DFT results

DFT-PBE predicts that a phosphorus-on-nitrogen substitution (P_N) (site 1 of 2) in Hf₄N₃ (hafnium nitride) (I4/mmm) (6.67% P substitution) has a density of electronic states g(E) within roughly 0.4 eV on either side of the Fermi level of 0.451 states/eV per atom. DFT-PBEsol predicts that HfSc₂N₃ (hafnium scandium nitride) (Immm) has a density of electronic states g(E) within roughly 0.4 eV on either side of the Fermi level of 0.174 states/eV per atom, an unscreened plasma energy averaged over polarisation directions of 5.713 eV, an orientation-averaged ρλ product of 13.60 10⁻¹⁶ Ω m² and a ΔE_mix vs. Fm3̄m HfN and Fm3̄m ScN of -86.86 meV atom⁻¹. SCAN gives Ge substituting for Al (site 2 of 4) in Ru5Cu2Al7 (P4/mmm) (14.3% Ge) a density of electronic states g(E) within roughly 0.4 eV on either side of the Fermi level of 0.381 states/eV per atom. PBE+D3(BJ) gives an iodine-on-selenium substitution (I_Se) (site 2 of 2) in Pt₃S₂Se₄ (P3̄m1) (on 1 of 16 sublattice sites) a density of electronic states g(E) within roughly 0.4 eV on either side of the Fermi level of 0.268 states/eV per atom. DFT (r2SCAN) predicts that P substituting for S in lautite (CuAsS) (Pnma) (1 in 8) has a density of electronic states g(E) within roughly 0.4 eV on either side of the Fermi level of 0.147 states/eV per atom. RPBE gives Mo₃Co₂Si₃ (molybdenum cobalt silicide) (Cmcm) a density of electronic states g(E) within roughly 0.4 eV on either side of the Fermi level of 0.802 states/eV per atom. DFT (r2SCAN) gives a neutral silicon-on-platinum antisite (Si_Pt) in HfPtSi₂ (hafnium platinum silicide) (Pmn2₁) (32-site supercell) a density of electronic states g(E) within roughly 0.4 eV on either side of the Fermi level of 0.337 states/eV per atom. revPBE predicts that a neutral gold-on-magnesium antisite (Au_Mg) in B2 MgAu (32-site supercell) has a density of electronic states g(E) within roughly 0.4 eV on either side of the Fermi level of 0.299 states/eV per atom. DFT-PBEsol predicts that the Ti-Ta-Ni-Al compound Ti₃TaNi₂Al₆ (P2/m) has a density of electronic states g(E) within roughly 0.4 eV on either side of the Fermi level of 0.597 states/eV per atom. DFT-PBEsol gives an indium-on-mercury substitution (In_Hg) (next to 1 S and 3 Te) in Hg₂STe (R3m) (on 1 of 14 sublattice sites) a density of electronic states g(E) within roughly 0.4 eV on either side of the Fermi level of 0.102 states/eV per atom. DFT (r2SCAN) predicts that a neutral gallium-site vacancy (V_Ga) (site 1 of 3) in Ga₃Al₃N₅P (P3m1) (36-site supercell) has a density of electronic states g(E) within roughly 0.4 eV on either side of the Fermi level of 0.218 states/eV per atom. LDA (VWN) gives ScInGe₂Sb₂Te₈ (R3m) a density of electronic states g(E) within roughly 0.4 eV on either side of the Fermi level of 0.241 states/eV per atom. DFT-PBE gives Ti substituting for W in TaWMo2 (P2/m) (25% Ti) a density of electronic states g(E) within roughly 0.4 eV on either side of the Fermi level of 0.587 states/eV per atom. DFT (r2SCAN) predicts that a bismuth-on-tin substitution (Bi_Sn) in Sn₂CSi (P4̄m2) (on 1 of 16 sublattice sites) has a density of electronic states g(E) within roughly 0.4 eV on either side of the Fermi level of 0.132 states/eV per atom. DFT-PBE gives the neutral oxygen interstitial (Oᵢ) in AlB2-type TaB₂ (P6/mmm) (24-site supercell) a density of electronic states g(E) within roughly 0.4 eV on either side of the Fermi level of 0.279 states/eV per atom. DFT (LDA) predicts that a neutral indium self-interstitial (Inᵢ) in Ti₆InAlC₂ (titanium indium aluminum carbide) (P4/mmm) (30-site supercell) (remark: doubtful: the average over energy may be far from the value at the Fermi level itself, and can even change the other way) has a density of electronic states g(E) within roughly 0.4 eV on either side of the Fermi level of 0.661 states/eV per atom. DFT (r2SCAN) predicts that a neutral Ge interstitial in SnSi5Ge5C (Pm) (24-atom cell) has a density of electronic states g(E) within roughly 0.4 eV on either side of the Fermi level of 0.093 states/eV per atom. DFT (r2SCAN) gives SnPt3SSe7 (Pm) a density of electronic states g(E) within roughly 0.4 eV on either side of the Fermi level of 0.157 states/eV per atom. revPBE gives IrCoNiSi₆ (iridium cobalt nickel silicide) (Imm2) a density of electronic states g(E) within roughly 0.4 eV on either side of the Fermi level of 0.255 states/eV per atom. DFT (r2SCAN) predicts that a boron-on-carbon substitution (B_C) in MoSiC₂ (P4̄m2) (12.5% B substitution) has a density of electronic states g(E) within roughly 0.4 eV on either side of the Fermi level of 0.533 states/eV per atom. DFT-PBE gives RuCoNiPdSi₈ (R3m) a density of electronic states g(E) within roughly 0.4 eV on either side of the Fermi level of 0.294 states/eV per atom. r²SCAN+SOC predicts that a neutral S-on-W antisite (site 1 of 2) in a sheet of NbW2S6 (27-atom cell) has a density of electronic states g(E) within roughly 0.4 eV on either side of the Fermi level of 0.353 states/eV per atom. DFT (LDA) predicts that an antimony-on-cadmium substitution (Sb_Cd) in rock-salt CdO (on 1 of 16 sublattice sites) has a density of electronic states g(E) within roughly 0.4 eV on either side of the Fermi level of 0.056 states/eV per atom. SCAN gives a palladium-on-platinum substitution (Pd_Pt) in L10 PtZn (25% Pd substitution) a density of electronic states g(E) within roughly 0.4 eV on either side of the Fermi level of 0.199 states/eV per atom. DFT-PBEsol predicts that a cadmium-on-indium substitution (Cd_In) (next to 3 In and 11 Li) in Li-In compound Li₅In₄ (P3̄m1) (on 1 of 16 sublattice sites) has a density of electronic states g(E) within roughly 0.4 eV on either side of the Fermi level of 0.188 states/eV per atom. DFT-PBEsol predicts that Cu substituting for Co (next to 8 Co and 4 Ta) in TaNbCo6 (P4/mmm) (16.7% Cu) (remark: doubtful: the average over energy may be far from the value at the Fermi level itself, and can even change the other way) has a density of electronic states g(E) within roughly 0.4 eV on either side of the Fermi level of 0.743 states/eV per atom. SCAN gives PdTeSe (P3m1) a density of electronic states g(E) within roughly 0.4 eV on either side of the Fermi level of 0.412 states/eV per atom. DFT-PBEsol gives a silver-on-nickel substitution (Ag_Ni) (next to 2 Al, 6 Ni and 6 Si) in CoNi₄Al₂Si₃ (cobalt nickel aluminum silicide) (Amm2) (25% Ag substitution) a density of electronic states g(E) within roughly 0.4 eV on either side of the Fermi level of 0.463 states/eV per atom. DFT (LDA) predicts that BaSrTi₂Te₆ (barium strontium titanium telluride) (P6̄m2) has a density of electronic states g(E) within roughly 0.4 eV on either side of the Fermi level of 0.527 states/eV per atom. DFT-PBEsol gives Hf₃TaC₄ (hafnium tantalum carbide) (P4̄3m) a density of electronic states g(E) within roughly 0.4 eV on either side of the Fermi level of 0.308 states/eV per atom, a GH of 53.04 GPa, an E_VRH of 145.2 GPa, a maximum zone-centre phonon frequency ω_max of the modelled cell of 761.6 1/cm and a ΔE_mix vs. F4̄3m HfC and F4̄3m TaC of -30.37 meV atom⁻¹. DFT (r2SCAN) gives AlB2-type MgB₂ (P6/mmm) a density of electronic states g(E) within roughly 0.4 eV on either side of the Fermi level of 0.202 states/eV per atom. DFT (LDA) predicts that the (100) surface of PtNiSi2 (Pmn21) (3.5 Å film) (remark: doubtful) has a density of electronic states g(E) within roughly 0.4 eV on either side of the Fermi level of 0.613 states/eV per atom.